Simulation summary

Q: What does PBEsol give for a two-dimensional structure of tantalum diselenide (on the lattice of TaS2)?
A: The D(EF) is 0.726 states/eV per atom.